Relaxed structures from a DFT study of N on O's site next to N on O's site in LaAlO3 (R-3c)

They can include metastable forms and reference structures, such as a clean host or a free molecule. Learned potentials proposed many of the starting structures, and made any amorphous part.

A periodic cell (Al32La32N2O94, charge +4), relaxed in HSE06:
160
Lattice="0 0 -13.0697 0 -12.3752 4.3566 -10.7172 6.1876 4.3566" pbc="T T T"
Al 0.001 -0.002 -13.058
O -1.249 -0.733 -11.846
Al -0.003 -6.171 -10.882
Al -2.659 -1.546 -10.876
La -0.008 -0.012 -9.903
La -0.007 -9.28 -9.769
La -8.024 4.625 -9.794
O -0.099 -4.696 -9.732
O -1.415 -2.382 -9.731
O -2.655 -0.047 -9.661
O -4.116 2.241 -9.735
Al -5.333 -3.081 -8.71
Al 0 -3.118 -8.725
O -1.237 -8.481 -7.717
O -2.573 -6.145 -7.703
O -3.936 -3.828 -7.697
La -2.794 -1.629 -7.668
O -5.285 -1.511 -7.678
O -6.582 0.824 -7.729
O -7.933 3.154 -7.715
La -5.318 -6.226 -7.614
La -0.004 -6.199 -7.639
La -8.008 -1.498 -7.61
La -10.714 3.086 -7.618
La -5.377 3.1 -7.639
O -3.913 -8.475 -7.489
O -6.634 -3.833 -7.52
O -1.252 -3.8 -7.467
O -9.268 0.829 -7.466
O -3.876 0.777 -7.472
Al -8.043 -4.656 -6.514
Al -2.681 -4.646 -6.534
Al -0.259 -0.324 -6.498
Al -5.363 -0.009 -6.532
O -4.093 -5.523 -5.615
O -6.844 -0.77 -5.619
O -1.589 -0.835 -5.562
O -9.448 3.815 -5.582
O -1.399 -10.103 -5.533
La -2.716 -7.704 -5.473
La -8.036 1.509 -5.464
O -5.468 -7.802 -5.381
O -0.103 -7.739 -5.425
O -6.781 -5.451 -5.366
O -1.415 -5.425 -5.366
O -2.821 -3.169 -5.359
La -0.026 -3.209 -5.395
O -8.148 -3.133 -5.423
La -5.364 -3.108 -5.443
O -5.399 1.498 -5.393
La -2.803 1.55 -5.419
O -6.766 3.786 -5.399
O -4.188 -0.858 -5.326
O -9.499 -0.834 -5.349
Al -2.696 -10.805 -4.354
Al -5.358 -6.186 -4.357
Al -0.001 -6.156 -4.369
Al -8.041 -1.548 -4.363
Al -5.331 3.074 -4.37
Al -2.734 -1.576 -4.323
O -2.64 -9.213 -3.359
La -0.153 -9.021 -3.355
O -5.213 -4.578 -3.386
O -1.245 -2.292 -3.359
O -6.563 -2.246 -3.412
O -9.28 2.321 -3.372
O -9.298 -6.907 -3.317
O -3.949 -6.913 -3.328
O -10.633 -4.608 -3.308
La -8.04 -4.644 -3.35
La -2.702 -4.639 -3.267
O -7.953 0.02 -3.306
La -5.368 -0.021 -3.26
O -2.618 0.029 -3.314
La -7.899 4.387 -3.332
O -10.596 4.675 -3.346
O -1.068 -11.412 -3.069
O -6.622 -6.884 -3.11
O -1.283 -6.875 -3.137
O -9.264 -2.318 -3.121
O -3.905 -2.279 -3.076
La -0.031 -0.059 -3.127
O -6.589 2.322 -3.135
Al -8.035 -7.734 -2.181
Al -2.706 -7.735 -2.178
Al -10.703 -3.1 -2.174
Al -5.326 -3.083 -2.216
Al -0.004 -3.09 -2.18
Al -8.048 1.523 -2.179
Al -2.678 1.525 -2.191
O -6.748 -3.884 -1.401
O -4.09 -8.559 -1.217
O -1.428 -3.917 -1.232
O -4.109 0.741 -1.215
O -9.466 0.751 -1.214
O -1.376 -8.682 -1.077
La -5.31 -6.196 -1.112
La -0.007 -6.097 -1.088
La -8.018 -1.501 -1.111
La -2.689 -1.548 -1.061
O -8.211 3.14 -1.09
La -5.312 3.064 -1.074
O -2.731 -6.277 -0.997
O -8.143 -6.21 -0.956
O -9.448 -3.939 -0.96
O -4.115 -3.946 -1.003
O -5.454 -1.584 -1.012
O -0.086 -1.579 -1.038
O -1.416 0.737 -1.016
O -6.808 0.768 -0.987
Al -7.823 -4.515 -0.201
Al -2.672 -4.644 0.007
Al -5.357 0.012 0.012
O -6.541 -5.286 0.931
O -7.85 -3.036 0.941
O -3.915 -9.991 1.02
O -5.304 -7.7 1.014
O -1.223 -5.338 1.007
O -2.608 -3.043 1.028
O -9.315 -0.757 1.011
O -10.603 1.59 1.034
O -5.249 1.599 1.017
O -1.193 -10.117 1.077
La -2.719 -7.717 1.099
La -5.299 -3.063 1.097
O -3.918 -0.702 1.055
La -8.03 1.54 1.088
O -3.894 -5.414 1.242
O -6.62 -0.693 1.245
O -9.293 3.937 1.195
N -8.949 -5.781 1.331
N -9.473 -4.813 1.376
Al -5.37 -6.183 2.156
Al -8.039 -1.578 2.157
Al -5.361 3.075 2.168
O -1.448 -7.003 3.1
O -6.87 -6.939 3.084
O -9.479 -2.562 3.079
O -6.802 2.249 3.095
O -4.084 -2.331 3.166
O -2.719 -9.331 3.289
O -4.145 -7.047 3.343
O -5.406 -4.678 3.329
La -2.661 -4.657 3.26
O -6.77 -2.353 3.343
O -8.19 -0.092 3.346
La -5.36 0.012 3.254
O -9.472 2.281 3.343
O -9.674 -6.631 3.415
La -7.831 -4.577 3.5
Al -2.668 -7.739 4.34
Al -8.037 1.547 4.349
Al -8.016 -7.718 4.37
Al -10.694 -2.946 4.431
O -6.591 -8.477 5.323
O -9.334 -3.89 5.31
La -2.682 -10.818 5.441
O -7.913 -6.161 5.417
O -10.613 -1.453 5.373
O -9.454 -5.455 7.516

A periodic cell (Al32La32N2O94, charge +3, net moment 1 μB), relaxed in HSE06:
160
Lattice="0 0 -13.0697 0 -12.3752 4.3566 -10.7172 6.1876 4.3566" pbc="T T T"
La -0.157 -0.134 -9.907
O -1.23 -7.094 -9.778
La -2.667 -4.637 -9.799
O -0.134 -4.644 -9.797
O -3.938 -2.438 -9.783
O -1.275 -2.231 -9.829
La -5.368 0.008 -9.79
O -2.79 -0.014 -9.805
O -6.597 2.179 -9.763
Al -5.354 -3.092 -8.706
O -1.511 -8.654 -7.665
O -4.096 0.881 -7.662
La -5.355 -6.186 -7.625
O -2.528 -6.18 -7.624
La -0.002 -6.163 -7.65
O -4.098 -3.99 -7.61
O -1.407 -3.695 -7.619
O -5.216 -1.557 -7.604
La -2.728 -1.564 -7.622
La -8.037 -1.53 -7.62
O -6.799 0.624 -7.604
O -1.363 0.659 -7.621
O -7.901 3.09 -7.62
La -5.372 3.07 -7.64
O -9.475 5.285 -7.593
Al -0.163 -9.211 -6.644
Al -2.679 -4.637 -6.533
Al -5.356 -0.006 -6.533
Al -8.042 4.643 -6.52
Al -0.124 -0.082 -6.442
O -1.299 -10.158 -5.466
O -3.943 -9.926 -5.476
La -2.732 -7.726 -5.471
O -0.166 -7.742 -5.477
O -6.621 -5.278 -5.454
O -1.252 -5.281 -5.451
O -9.266 -0.628 -5.481
O -3.903 -0.621 -5.466
La -8.032 1.54 -5.469
O -5.481 1.556 -5.476
O -5.501 -7.732 -5.443
O -3.931 -5.555 -5.436
O -9.281 -5.538 -5.419
La 0 -3.152 -5.419
O -8.181 -3.094 -5.449
La -5.348 -3.09 -5.448
O -2.832 -3.095 -5.445
O -6.589 -0.907 -5.4
O -1.243 -0.944 -5.375
La -2.731 1.553 -5.424
O -9.296 3.736 -5.436
Al -2.678 -10.827 -4.374
Al -10.71 -6.177 -4.357
Al -5.357 -6.187 -4.363
Al 0.001 -6.195 -4.371
Al -8.049 -1.55 -4.354
Al -10.71 3.093 -4.361
Al -5.354 3.082 -4.356
Al -2.691 -1.564 -4.339
La -7.989 -4.663 -3.38
O -1.424 -6.874 -3.285
O -6.799 -6.816 -3.27
O -5.212 -4.639 -3.284
La -2.682 -4.642 -3.274
O -9.522 -2.182 -3.3
O -4.142 -2.175 -3.313
O -7.918 -0.012 -3.251
La -5.355 0.002 -3.284
O -4.096 2.148 -3.29
O -6.776 2.408 -3.295
La -8.015 4.527 -3.267
O -10.526 4.76 -3.327
O -2.6 -9.284 -3.242
O -4.122 -7.091 -3.245
O -10.537 -4.635 -3.214
O -6.829 -2.476 -3.215
O -1.465 -2.496 -3.229
O -2.524 -0.028 -3.236
O -9.463 2.218 -3.247
La -0.218 -9.097 -3.121
Al -2.722 -7.714 -2.164
Al -5.33 -3.093 -2.191
Al -0.005 -3.089 -2.187
Al -2.678 1.542 -2.185
Al -8.041 1.551 -2.183
O -0.053 -10.806 -1.228
O -3.94 -8.61 -1.056
O -6.607 -8.382 -1.1
O -1.274 -8.368 -1.083
La -5.277 -6.267 -1.131
O -2.809 -6.173 -1.11
O -6.511 -4.028 -1.071
N -9.403 -3.708 -1.103
O -3.879 -3.709 -1.143
O -5.486 -1.544 -1.096
La -2.673 -1.548 -1.106
O -0.135 -1.522 -1.114
La -7.961 -1.407 -1.115
O -9.298 0.658 -1.076
O -3.93 0.655 -1.065
O -6.634 0.872 -1.104
O -8.171 3.106 -1.105
La -5.355 3.081 -1.086
O -8.162 -6.172 -1
O -1.211 -3.998 -1.034
N -9.504 -4.408 -0.172
Al -2.685 -4.637 -0.005
Al -5.354 0 -0.002
Al -7.63 -4.715 0.051
O -1.413 -9.974 1.019
O -4.162 -5.284 1.026
O -9.52 4.03 0.995
La -0.005 -12.371 1.14
O -5.209 -7.772 1.121
La -2.674 -7.741 1.103
O -1.452 -5.554 1.115
O -7.825 -3.21 1.13
O -2.57 -3.098 1.094
La -5.272 -3.044 1.13
O -9.456 -0.952 1.062
O -4.107 -0.888 1.113
O -6.793 -0.679 1.053
O -1.431 -0.65 1.068
O -10.573 1.526 1.099
La -8.034 1.546 1.109
O -5.246 1.54 1.088
La -2.738 1.54 1.071
O -6.844 3.711 1.149
O -6.85 -5.674 1.244
Al -5.34 -6.214 2.209
Al -0.004 -6.188 2.179
Al -8.035 -1.566 2.172
Al -2.702 -1.561 2.169
Al -5.38 3.093 2.178
O -9.225 -6.727 3.096
O -2.838 -9.259 3.207
O -3.892 -6.792 3.235
O -8.186 0.016 3.239
O -9.269 2.483 3.224
O -1.237 -11.433 3.275
O -5.485 -4.63 3.266
O -9.296 -2.429 3.283
O -6.611 -2.171 3.272
La -10.706 0.038 3.296
La -8.031 4.631 3.264
O -6.541 -7.129 3.364
La -7.987 -4.598 3.368
Al -8.027 -7.729 4.346
Al -2.696 -7.719 4.327
Al -8.036 1.552 4.348
Al -10.702 -3.094 4.362
O -4.149 -8.369 5.397
O -7.919 -6.188 5.442
O -6.792 -3.744 5.426
O -9.487 0.91 5.401
La -10.715 3.075 5.423
O -9.47 -4.009 5.453
O -10.581 -1.558 5.454
Al -8.041 -4.641 6.532
La -10.714 -3.074 7.597

A periodic cell (Al32La32N2O94, charge +2, net moment 2 μB), relaxed in HSE06:
160
Lattice="0 0 -13.0697 0 -12.3752 4.3566 -10.7172 6.1876 4.3566" pbc="T T T"
Al -0.007 -6.194 -10.877
La -0.096 -0.115 -9.911
O -0.158 -4.667 -9.767
La -2.67 -4.642 -9.798
O -1.275 -2.24 -9.828
La -5.359 0.011 -9.793
O -2.816 -0.033 -9.782
Al -5.355 -3.089 -8.703
Al -2.68 1.541 -8.718
Al -8.035 1.551 -8.715
O -1.432 -8.627 -7.653
O -7.887 3.105 -7.65
O -4.106 -8.345 -7.625
O -2.497 -6.162 -7.65
O -4.094 -3.989 -7.616
O -6.79 -3.714 -7.615
O -1.403 -3.677 -7.591
La -2.719 -1.559 -7.628
La -8.033 -1.528 -7.612
O -5.195 -1.539 -7.627
O -6.787 0.643 -7.604
O -1.436 0.638 -7.583
O -9.465 0.925 -7.609
O -4.107 0.917 -7.63
La -5.367 3.077 -7.639
O -9.464 5.292 -7.604
Al -0.108 -9.263 -6.561
Al -2.679 -4.636 -6.533
Al -0.13 -0.065 -6.465
Al -5.357 -0.005 -6.53
O -1.323 -10.195 -5.493
O -3.955 -9.939 -5.463
La -2.723 -7.734 -5.465
O -3.939 -5.58 -5.469
O -6.626 -5.283 -5.455
O -3.915 -0.638 -5.462
La -8.034 1.534 -5.453
O -9.3 3.717 -5.459
O -0.197 -7.751 -5.429
O -5.513 -7.749 -5.432
O -1.261 -5.281 -5.447
O -8.217 -3.112 -5.413
La -5.354 -3.094 -5.439
O -2.857 -3.114 -5.417
La 0 -3.142 -5.427
O -1.243 -0.974 -5.403
O -6.619 -0.929 -5.444
O -9.313 -0.669 -5.413
O -5.501 1.524 -5.429
La -2.722 1.553 -5.435
Al -5.357 -6.187 -4.368
Al -0.002 -6.175 -4.364
Al -10.713 3.092 -4.358
Al -5.356 3.081 -4.357
Al -8.034 -1.564 -4.331
Al -2.688 -1.558 -4.341
O -2.571 -9.256 -3.271
O -4.111 -7.08 -3.25
O -6.779 -6.818 -3.28
La -8.017 -4.664 -3.323
O -10.542 -4.625 -3.262
O -5.181 -4.626 -3.306
La -2.683 -4.636 -3.268
O -6.776 -2.463 -3.251
O -4.115 -2.147 -3.267
La -10.712 -0.001 -3.268
O -7.888 0 -3.271
La -5.362 0.002 -3.268
O -2.505 0.007 -3.279
O -9.457 2.215 -3.253
O -4.094 2.182 -3.27
O -6.774 2.445 -3.263
La -8.015 4.561 -3.276
O -10.519 4.761 -3.34
O -1.415 -6.817 -3.241
O -1.452 -2.474 -3.233
La -0.172 -9.07 -3.145
O -9.421 -2.231 -3.14
Al -8.026 -7.738 -2.177
Al -2.718 -7.711 -2.16
Al -5.333 -3.087 -2.192
Al -0.005 -3.084 -2.188
Al -8.041 1.544 -2.178
Al -2.68 1.544 -2.184
O -0.108 -10.824 -1.175
O -3.948 -8.642 -1.087
O -6.607 -8.42 -1.115
O -1.282 -8.361 -1.067
La -5.312 -6.258 -1.129
O -8.096 -6.209 -1.052
O -2.845 -6.189 -1.074
O -6.55 -4.034 -1.131
O -1.232 -4.021 -1.071
O -3.905 -3.718 -1.123
O -5.526 -1.559 -1.061
La -8.007 -1.49 -1.071
La -2.673 -1.546 -1.101
O -0.15 -1.546 -1.09
O -9.309 0.626 -1.107
O -3.939 0.62 -1.102
O -6.636 0.886 -1.094
O -8.205 3.097 -1.085
La -5.354 3.085 -1.086
N -9.446 -3.906 -0.814
Al -7.711 -4.677 0.005
Al -2.689 -4.637 -0.002
Al -5.357 0.008 0
N -9.616 -4.654 0.198
O -9.5 4.062 1.026
La -0.004 -12.361 1.122
O -1.407 -9.927 1.07
O -5.206 -7.733 1.075
La -2.68 -7.736 1.101
O -1.433 -5.544 1.106
O -4.141 -5.259 1.073
O -7.743 -3.104 1.071
O -2.539 -3.084 1.07
La 0 -3.11 1.072
La -5.281 -3.046 1.118
O -9.437 -0.899 1.076
O -4.097 -0.88 1.107
O -6.771 -0.6 1.114
O -1.429 -0.635 1.076
La -2.711 1.547 1.078
O -10.55 1.563 1.068
La -8.031 1.552 1.103
O -5.201 1.575 1.055
O -6.814 3.733 1.124
O -6.843 -5.61 1.202
Al -5.351 -6.201 2.198
Al -2.693 -1.558 2.171
Al -8.018 -1.546 2.18
Al -5.369 3.095 2.175
O -9.236 -6.718 3.093
O -1.259 -7.122 3.249
O -3.918 -6.817 3.247
O -9.3 -2.458 3.245
O -9.287 2.465 3.236
O -1.247 -11.458 3.26
O -2.848 -9.29 3.264
La -0.004 -9.276 3.258
O -6.571 -7.142 3.304
La -7.997 -4.588 3.339
O -5.516 -4.648 3.295
O -3.944 -2.466 3.261
O -6.618 -2.171 3.29
La -10.708 0.039 3.303
O -8.212 -0.003 3.287
O -6.614 2.16 3.265
La -8.029 4.633 3.262
Al -8.029 -7.72 4.337
Al -2.682 -7.724 4.34
Al -10.708 -3.089 4.362
O -7.892 -6.164 5.408
La -5.356 -6.184 5.441
O -9.464 -3.998 5.448
O -10.544 -1.535 5.434
Al -8.042 -4.639 6.537
O -9.29 -5.566 7.62
Al -10.714 -6.183 8.703

A periodic cell (Al32La32N2O94, charge +4), relaxed in DD-r2SCAN (22.6% exact exchange):
160
Lattice="0 0 -13.0462 0 -12.3347 4.3487 -10.6821 6.1673 4.3487" pbc="T T T"
O -1.259 -0.754 -11.853
Al 0.001 -6.154 -10.854
Al -2.649 -1.544 -10.85
La -0.013 -0.02 -9.885
La -2.651 -4.643 -9.786
La -7.996 4.608 -9.769
La 0 -9.251 -9.74
O -0.055 -4.658 -9.741
O -1.389 -2.361 -9.72
O -2.62 -0.03 -9.663
O -4.079 2.249 -9.723
Al -5.311 -3.072 -8.685
Al -8.008 1.538 -8.696
Al -10.677 6.165 -8.681
O -1.25 -8.465 -7.677
O -3.933 -3.824 -7.664
O -6.577 0.806 -7.691
O -7.942 3.118 -7.659
La -2.672 -10.787 -7.609
La -5.299 -6.2 -7.586
La -0.001 -6.178 -7.619
O -2.602 -6.149 -7.649
La -2.774 -1.62 -7.638
La -7.975 -1.499 -7.582
O -5.286 -1.524 -7.632
La -10.675 3.072 -7.597
La -5.356 3.089 -7.617
O -3.917 -8.481 -7.514
O -6.615 -3.843 -7.523
O -1.259 -3.828 -7.494
O -9.255 0.794 -7.489
O -3.874 0.752 -7.488
Al -8.012 -4.643 -6.497
Al -2.667 -4.631 -6.517
Al -0.249 -0.32 -6.467
Al -5.339 -0.009 -6.512
Al -8.008 4.624 -6.516
O -4.062 -5.464 -5.552
O -6.793 -0.754 -5.562
O -1.38 -10.042 -5.482
La -2.707 -7.685 -5.462
O -1.545 -0.782 -5.475
La -8.012 1.504 -5.452
O -9.398 3.834 -5.52
O -5.409 -7.755 -5.393
O -0.065 -7.702 -5.424
O -6.74 -5.427 -5.362
O -1.389 -5.401 -5.367
La -0.021 -3.198 -5.381
O -8.088 -3.108 -5.43
La -5.34 -3.099 -5.421
O -2.756 -3.128 -5.38
O -5.357 1.512 -5.404
La -2.787 1.547 -5.405
O -6.723 3.791 -5.39
O -9.439 -0.817 -5.348
O -4.142 -0.839 -5.328
Al -10.678 3.058 -4.353
Al -5.308 3.062 -4.354
Al -2.683 -10.77 -4.34
Al -5.337 -6.167 -4.341
Al -2.718 -1.568 -4.304
Al -8.01 -1.544 -4.347
O -6.562 -2.255 -3.379
O -2.65 -9.205 -3.314
La -0.148 -8.988 -3.347
O -9.281 -6.897 -3.292
O -3.952 -6.906 -3.303
O -10.625 -4.613 -3.269
La -8.001 -4.628 -3.325
O -5.236 -4.59 -3.335
La -2.687 -4.626 -3.252
O -1.26 -2.296 -3.321
O -7.955 0.001 -3.269
O -2.648 0.002 -3.256
O -9.264 2.305 -3.339
La -7.864 4.371 -3.315
O -10.605 4.631 -3.297
O -1.298 -6.87 -3.164
La -5.344 -0.018 -3.243
O -6.581 2.289 -3.16
O -1.075 -11.394 -3.055
O -6.615 -6.896 -3.137
O -9.251 -2.335 -3.147
O -3.912 -2.308 -3.117
La -0.022 -0.059 -3.122
Al -2.695 -7.709 -2.166
Al -10.667 -3.093 -2.163
Al -5.305 -3.074 -2.203
Al 0 -3.084 -2.167
Al -8.017 1.515 -2.166
Al -2.667 1.52 -2.178
O -6.702 -3.837 -1.333
O -4.057 -8.505 -1.168
O -1.397 -3.885 -1.18
O -9.413 0.769 -1.167
O -4.073 0.775 -1.155
O -1.352 -8.626 -1.076
La -5.293 -6.178 -1.103
La -0.002 -6.089 -1.079
La -7.99 -1.498 -1.102
La -2.678 -1.548 -1.06
O -8.141 3.134 -1.097
La -5.299 3.058 -1.062
O -8.084 -6.168 -0.978
O -2.696 -6.234 -1.017
O -9.399 -3.915 -0.964
O -4.075 -3.916 -1.009
O -5.391 -1.556 -1.034
O -0.048 -1.563 -1.047
O -1.388 0.747 -1.022
O -6.761 0.769 -0.996
Al -7.797 -4.499 -0.183
Al -2.661 -4.631 0.014
Al -10.68 0.034 -0.006
Al -5.336 0.011 0.02
O -1.205 -10.117 1.031
O -3.917 -9.978 1.037
O -5.304 -7.697 1.048
O -6.547 -5.291 0.961
O -1.24 -5.344 1.028
O -7.86 -3.052 0.983
O -9.299 -0.759 1.034
La -2.7 -7.69 1.108
La -5.279 -3.053 1.102
O -2.622 -3.054 1.061
O -3.921 -0.714 1.074
La -7.998 1.536 1.099
O -10.601 1.57 1.059
O -5.274 1.57 1.057
O -3.903 -5.414 1.207
O -6.611 -0.729 1.207
O -9.28 3.898 1.161
N -8.949 -5.777 1.295
N -9.46 -4.811 1.376
Al -5.347 -6.167 2.162
Al -8.01 -1.575 2.162
Al -5.341 3.065 2.173
O -6.816 -6.906 3.126
O -9.435 -2.528 3.113
O -6.758 2.271 3.145
O -1.417 -6.949 3.153
O -4.053 -2.306 3.2
O -2.669 -9.276 3.255
O -4.104 -7.008 3.33
O -5.363 -4.647 3.308
O -6.729 -2.339 3.336
O -8.123 -0.077 3.322
La -5.344 0.009 3.254
O -9.416 2.278 3.324
O -9.6 -6.626 3.391
La -7.802 -4.566 3.48
Al -2.656 -7.715 4.341
Al -7.99 -7.693 4.368
Al -10.66 -2.943 4.433
O -6.589 -8.459 5.343
O -9.313 -3.89 5.313
O -7.917 -6.156 5.432
O -10.611 -1.479 5.408
O -9.406 -5.414 7.541

A periodic cell (Al32La32N2O94, charge +3, net moment 1 μB), relaxed in DD-r2SCAN (22.6% exact exchange):
160
Lattice="0 0 -13.0462 0 -12.3347 4.3487 -10.6821 6.1673 4.3487" pbc="T T T"
La -0.166 -0.157 -9.893
O -1.245 -7.03 -9.752
La -2.661 -4.628 -9.78
O -0.082 -4.629 -9.78
O -3.943 -2.395 -9.757
O -1.288 -2.261 -9.814
La -5.354 0.01 -9.772
O -2.738 -0.015 -9.789
O -6.594 2.214 -9.738
Al -5.337 -3.082 -8.688
O -1.479 -8.575 -7.634
La -5.335 -6.168 -7.607
O -2.577 -6.157 -7.612
La -0.002 -6.148 -7.632
O -4.069 -3.935 -7.584
O -1.387 -3.722 -7.612
La -2.722 -1.561 -7.607
La -8.009 -1.525 -7.603
O -5.249 -1.55 -7.593
O -6.757 0.664 -7.581
O -1.344 0.69 -7.598
O -4.063 0.843 -7.648
O -7.929 3.079 -7.606
La -5.356 3.061 -7.622
O -9.426 5.306 -7.572
Al -0.156 -9.184 -6.624
Al -2.669 -4.623 -6.52
Al -5.338 -0.006 -6.519
Al -8.015 4.626 -6.509
Al -0.123 -0.076 -6.43
O -3.945 -9.931 -5.466
La -2.72 -7.7 -5.454
O -0.093 -7.728 -5.452
O -1.258 -5.31 -5.457
O -9.256 -0.669 -5.47
O -3.909 -0.664 -5.462
La -8.007 1.531 -5.454
O -5.411 1.546 -5.457
O -1.308 -10.084 -5.444
O -5.431 -7.706 -5.435
O -9.268 -5.481 -5.401
O -3.932 -5.496 -5.414
O -6.614 -5.3 -5.449
O -8.104 -3.085 -5.437
La -5.331 -3.08 -5.436
O -2.764 -3.087 -5.432
La -0.002 -3.138 -5.413
O -6.588 -0.867 -5.386
O -1.256 -0.897 -5.358
La -2.724 1.544 -5.414
O -9.284 3.763 -5.419
Al -2.666 -10.791 -4.362
Al -5.338 -6.168 -4.353
Al -10.673 3.078 -4.351
Al -10.675 -6.16 -4.349
Al -2.681 -1.558 -4.33
Al -8.02 -1.547 -4.343
Al -5.337 3.071 -4.347
La -7.961 -4.649 -3.37
O -1.41 -6.875 -3.284
O -6.761 -6.835 -3.273
O -5.248 -4.629 -3.27
La -2.672 -4.622 -3.265
O -9.463 -2.224 -3.289
O -4.108 -2.212 -3.311
La -5.334 -0.001 -3.271
O -4.069 2.186 -3.267
O -6.742 2.369 -3.294
La -7.978 4.512 -3.259
O -10.533 4.739 -3.316
O -2.622 -9.253 -3.235
O -4.091 -7.035 -3.233
O -10.563 -4.624 -3.209
O -6.784 -2.43 -3.207
O -1.441 -2.442 -3.214
O -7.939 -0.012 -3.244
O -2.573 -0.025 -3.232
La -0.004 0.002 -3.211
O -9.418 2.239 -3.233
La -0.204 -9.072 -3.118
Al -2.711 -7.69 -2.158
Al -5.314 -3.081 -2.185
Al -0.005 -3.079 -2.183
Al -8.014 1.543 -2.176
Al -2.668 1.536 -2.178
O -0.001 -10.773 -1.222
O -6.602 -8.398 -1.108
O -1.286 -8.376 -1.084
La -5.264 -6.241 -1.126
O -2.758 -6.156 -1.102
O -6.515 -3.963 -1.057
N -9.384 -3.753 -1.099
O -3.888 -3.737 -1.142
O -5.42 -1.535 -1.095
La -2.666 -1.545 -1.1
O -0.082 -1.522 -1.107
La -7.946 -1.417 -1.108
O -9.277 0.688 -1.063
O -3.932 0.69 -1.052
O -6.622 0.84 -1.108
O -8.099 3.093 -1.101
La -5.335 3.073 -1.082
O -3.943 -8.55 -1.049
O -8.072 -6.152 -1.002
O -1.229 -3.95 -1.03
N -9.491 -4.443 -0.166
Al -2.678 -4.624 -0.003
Al -10.679 -0.005 -0.01
Al -5.337 0 -0.001
Al -7.614 -4.685 0.051
O -1.391 -9.98 1.014
O -4.133 -5.303 1.024
O -6.756 -0.712 1.047
O -9.469 3.98 0.991
O -5.248 -7.742 1.113
La -2.666 -7.714 1.1
O -1.43 -5.499 1.12
O -7.865 -3.19 1.121
O -2.609 -3.091 1.093
La -5.26 -3.033 1.13
O -9.415 -0.9 1.085
O -4.082 -0.857 1.117
O -1.413 -0.692 1.059
O -10.59 1.527 1.092
La -8.008 1.543 1.104
O -5.273 1.532 1.092
La -2.724 1.54 1.071
O -6.8 3.735 1.15
O -6.817 -5.608 1.251
Al -5.325 -6.193 2.207
Al -0.005 -6.17 2.178
Al -8.011 -1.558 2.173
Al -2.699 -1.56 2.165
Al -5.36 3.081 2.176
O -9.209 -6.743 3.087
O -2.768 -9.234 3.213
La 0.001 -9.235 3.237
O -3.899 -6.818 3.222
O -8.103 0.013 3.241
O -9.257 2.431 3.213
O -1.249 -11.44 3.26
O -5.417 -4.618 3.265
O -9.283 -2.382 3.289
O -6.605 -2.206 3.258
La -10.671 0.037 3.287
La -8.006 4.613 3.259
O -6.54 -7.068 3.361
La -7.964 -4.586 3.363
Al -8 -7.704 4.339
Al -2.685 -7.695 4.323
Al -8.009 1.545 4.343
Al -10.668 -3.083 4.356
O -4.113 -8.383 5.386
O -7.941 -6.169 5.434
O -6.752 -3.769 5.414
O -10.598 -1.555 5.45
O -9.437 0.865 5.389
La -10.676 3.058 5.413
O -9.423 -3.959 5.451
Al -8.014 -4.626 6.522
